At the SOGGA level, a zirconium-for-niobium substitution (next to 12 Al) in Ti3Nb3Al10 in Cmmm (1/6 substitution) (remark: doubtful: it includes the strain energy of another functional's geometry) shows an energy of substitution of -0.61 eV.
At the r2SCAN+D3(BJ) level, a hafnium-for-niobium substitution (site 2 of 2) in PtTiNb2S8 in P3m1 (1/8 substitution) shows an energy of substitution of -1.59 eV.
At the PET-OMat-S (machine-learned potential) level, a gallium-for-aluminum substitution in cubic double perovskite strontium aluminum tantalate (1/4 substitution) shows an energy of substitution of 3.27 eV.
At the DFT (LDA) level, an oxygen-for-nitrogen substitution in Zr4BN2 in Cmcm (1/12 substitution) (remark: doubtful: it includes the strain energy of another functional's geometry) shows an energy of substitution of -1.51 eV.